formula	case	method	remark	wave number (harmonic) [1/cm]
β-Si3N4(0001) with 6.0 NH2/nm² and 6.0 NH/nm²	band of the N-H stretch of hydrogen-bonded NH2 bonded to Si (the higher in wavenumber of 2 such; one mode per cell) at the reacting site before the step N-H* + N-Hf(NH2)3* → (N)2Hf(NH2)2* + NH3 (earlier: HfCl4 binds at N-H and loses Cl as HCl, then NH3 replaces the grafted group's Cl with NH2, releasing HCl (three times)), 1.5 nm² surface cell	rev-vdW-DF2	such values missed their lab check in r2SCAN+rVV10	3218